Simulation summary

formula	space group	theory	result
Na3PtPu3S8	R-3m	r²SCAN	electron mass m* in the basal (ab) plane 0.57 m0; c-axis electron effective mass 1.0 m0
CaAg2O4	Pbcm	r²SCAN	c-axis electron effective mass 0.50 m0; conduction-band effective mass along b 1.2 m0; electron effective mass along the a axis 4.3 m0